| Crystal | Space group | System | Method | Remark | Result |
|---|---|---|---|---|---|
| CoF$_2$* dissociation to CoF* + F* at the (0001) surface of cobalt | - | - | RPBE//rev-vdW-DF2 | - | activation barrier from the adsorbed reactant 0.27 eV |
| Ge DB with Ge_2O backbonding near the GeO$_2$/Ge(001) interface | - | 0.9 Å into the Ge from interface 1, total charge 0, reaction: Ge• + H2O → Ge-OH + H | DFT-r2SCAN | one path at one site in one model; the released atom ends up bonded, not free; an end point may not be fully relaxed; more than one step, with one saddle converged; the path dips below its start; the path dips below its end; only H's modes are counted; not checked against measurements | zero-point correction to the forward barrier (with hydrogen) -0.234 eV; zero-point correction to the forward barrier (with deuterium) -0.166 eV; zero-point correction to the reverse barrier (with hydrogen) -0.090 eV; zero-point correction to the reverse barrier (with deuterium) -0.064 eV; zero-point correction to the reaction energy (with hydrogen) -0.144 eV; zero-point correction to the reaction energy (with deuterium) -0.102 eV |
| cubic Mo | Im$\bar{3}$m | off-center substitutional O at the Mo site | RPBE | not checked against measurements | formation energy relative to that of O's most stable site 0.23 eV |
| Sr-doped tetragonal (P42/nmc) HfO$_2$ with Sr on 9.38% of cation sites and compensating vacancies on 4.69% of O sites | - | zero pressure, one Hf$_{29}$Sr$_3$O$_{61}$ SQS | DFT-PBEsol | the same calculation in r2SCAN+rVV10 missed its lab check; the tetragonal cell is distorted, and is tetragonal only on average | mean static permittivity (at fixed strain) 28.0; lowest principal static permittivity (at fixed strain) 24.2; middle principal static permittivity (at fixed strain) 28.0; highest principal static permittivity (at fixed strain) 31.8 |
| In,Ta-codoped polar orthorhombic HfO$_2$ (Pca2₁) with 3.12% In and 3.12% Ta on the cation sites | - | zero stress, single Hf$_{30}$InTaO$_{64}$ SQS, homogeneous polarization switching via the tetragonal phase | DFT (LDA) | not checked against measurements | switching barrier 76.5 meV per formula unit; energy of the reversed state relative to the start, with the dopants left in place -0.6 meV per formula unit; spontaneous polarization (half the charge switched along c) 56.7 μC/cm² |
| Ir(111)-(2×2) with 0.25 ML of O in fcc sites | - | Cl atom (bonded to Ir of the surface) of adsorbed atomic Cl, at a coverage of 0.98/nm² | PBEsol ΔSCF on r2SCAN+rVV10 geometries | - | core-level Cl 2p3/2 binding energy (from the Fermi level, calibrated to one measured line) 197.01 eV |
| Ti(CH$_2$)Cl$_3$* dissociation to TiCl$_3$* + CH$_2$* on Al$_3$Ti(110)-Al | - | - | rev-vdW-DF2 | - | Ti-C distance in the transition state (breaking bond) 4.30 Å; magnitude of the transition state's imaginary frequency (rigid slab) 27 cm-1; zero-point correction to the forward barrier -0.04 eV |
| wurtzite GaN | - | vacancy–H complex (V$_{N}$–H$_{i}$), total magnetic moment 0 μB for q = +2 and 1 μB for q = +1 | DFT-r2SCAN | one charge is never the lowest (negative U); such values missed their lab check | relaxation energy (charge +2, from the geometry of charge +1) 1.19 eV |
| a free-standing (-101) film of 8 cation layers cut from monoclinic (P21/c) Hf0.5Zr0.5O2 | - | Hf and Zr in alternate planes, with 1 NH3 taken up on each face per 35 Å² cell | r2SCAN on r2SCAN+rVV10 geometries | not checked against measurements; sensitive to the arrangement of H | magnitude of the difference between its faces' vacuum levels 0.00 eV |
| clean RuAl(110) surface after uptake of 16.0 N atoms/nm² | - | reaction NH3(g) → N(surface) + 3/2 H2(g), 1.00 nm² supercell | r2SCAN+rVV10 | this method missed its lab check; a rebuilt layer, which a real surface needn't reach; r2SCAN+rVV10's magnetism here may be an artefact | mean reaction energy (from zero up to this coverage) 0.46 eV |
| adsorbed MoO$_2$Br$_2$ on Si-terminated Mo$_3$Si(110) | - | - | rev-vdW-DF2 | - | zero-point energy change on adsorption 0.02 eV; net Bader charge on the adsorbate -2.66 e; work function change on adsorption (one adsorbate per 1.35 nm²) 0.41 eV; highest harmonic wavenumber of the adsorbate 623 cm-1 |
| alpha-Al2O3 | R-3c | Hf on Al's site next to interstitial H, charge -1, C1 but nearly C3 symmetry, local vibrational mode: the highest of 3, mainly a stretch of Hf-H | PBEsol at r2SCAN's lattice | - | harmonic wavenumber 2330 cm-1 |
| insertion reaction CuI + SiH$_2$ → Cu(SiH$_2$I) in the gas phase | - | - | ωB97X-D3(BJ) | - | Cu-I distance (reacting bond in the first reactant) 2.37 Å; Cu-I Mayer bond order (reacting bond in the first reactant) 1.04; Hirshfeld charge on the Cu in the first reactant 0.36 e |
| an isolated pair of neutral N and Au atoms | - | lowest electronic state found | scalar-relativistic r2SCAN | - | highest occupied orbital energy (0.5 Å apart) -4.76 eV; highest occupied orbital energy (0.6 Å apart) -5.37 eV; highest occupied orbital energy (0.7 Å apart) -4.98 eV; highest occupied orbital energy (0.8 Å apart) -4.81 eV; highest occupied orbital energy (0.9 Å apart) -4.75 eV; highest occupied orbital energy (1 Å apart) -4.79 eV |
| amorphous SiO$_2$ with 4.1 OH/nm² | - | tricarbonyl(trimethylenemethane)ruthenium adsorbed, 10 Pa gas pressure, 1.45 nm² cell | transition-state theory on optB88-vdW//r2SCAN+rVV10 | not checked against measurements; one patch of a glass that a learned potential made; the reference surface relaxed to a lower form; the slab has a lower form | log10 of the equilibrium fractional coverage by the intact molecule, ignoring reactions (250 °C) -4.3 |
| wurtzite-structure AlN containing 12.5 at.% beryllium and 12.5 at.% tin relative to total cations | - | zero pressure, one Al$_{36}$Be$_6$Sn$_6$N$_{48}$ SQS | r2SCAN+rVV10 | - | longitudinal sound speed along c at open circuit 9.69 km/s |
| the gas-phase reaction cyclo[C(CH2CH3)CH2CH2CHCHCH] → cyclo[C(CH2CH3)CH2CHCHCHCH] + H | - | - | PBE0-D3(BJ) | not checked against measurements | reaction enthalpy at 298 K 294.4 kJ/mol; reaction entropy at 298 K and 1 bar 113 J/(mol K) |
| gaseous Hf(NMe2)3(OMe) | - | name: tris(dimethylamido)(methoxo)hafnium | PBE0-D3(BJ)//ωB97X-D3(BJ) | not checked against measurements | vertical ionization energy 7.33 eV; adiabatic ionization energy 6.80 eV |
| Si(001)-(2×1) with SB steps lacking rebonded edge atoms and H passivation away from the reaction site | - | reaction SiH3Cl(g) → SiH2Cl* + H* (dissociative adsorption) at two neighbouring atoms of a step's edge (bare Si and bare Si), 4.73 nm² supercell | transition-state theory on rev-vdW-DF2//r2SCAN+rVV10 | r2SCAN+rVV10 missed its lab check on barriers; a spin crossing wasn't calculated; its electronic state is in doubt | log10 of the rate of crossing the barrier in s⁻¹ (from the gas at 1 Torr, per free site, 400 °C) 4.5; log10 of the rate of crossing the barrier in s⁻¹ (from the gas at 1 Torr, per free site, 600 °C) 4.2; log10 of the rate of crossing the barrier in s⁻¹ (from the gas at 1 Torr, per free site, 800 °C) 4.0; log10 of the rate of crossing the barrier in s⁻¹ (from the gas at 1 Torr, per free site, 1000 °C) 3.9 |
| amorphous InGaZnO4 (cooled at 270 K/ps) | - | In atom (bonded to 5 O at 2.07 to 2.32 Å), defect-free, quenched sample 6 | DFT-r2SCAN | such values missed their lab check, which had only other elements; a learned potential made the glass | quadrupole coupling C_Q of ¹¹⁵In -283 MHz; field-gradient asymmetry η 0.70 |
| substrate-free HfO$_2$ film 8 cation layers thick, cut parallel to the (011) plane of the monoclinic P21/c crystal | - | 1x2 slab supercell without adsorbates | r2SCAN+rVV10 | not checked against measurements | surface stress along the cell's 5.09 Å edge (positive if tensile) -1.66 N/m; surface stress perpendicular to the cell's 5.09 Å edge (positive if tensile) 2.10 N/m; magnitude of the shear surface stress along the cell's 5.09 Å edge 0.31 N/m |
| bond cleavage in isolated CrO$_2$Cl(NH$_2$)⁻ giving CrO$_2$Cl + NH$_2$⁻ | - | - | ωB97M-V//ωB97X-D3(BJ) | not checked against measurements; unsure, as CCSD(T) disagrees; the double hybrid and the other functionals disagree | dissociation energy at 0 K 5.20 eV |
| gas-phase dissociation MeC≡CMe → CH3CC + CH3 | - | parent molecule: 2-butyne | PBE0-D3(BJ)//ωB97X-D3(BJ) | not checked against measurements | bond dissociation energy at 0 K 5.43 eV |
| gas-phase ion-pair dissociation e⁻ + ClF$_3$ → ClF$_2$⁺ + F⁻ + e⁻ | - | - | ωB97M-V//ωB97X-D3(BJ) | not checked against measurements | thermochemical threshold energy at 0 K 9.37 eV |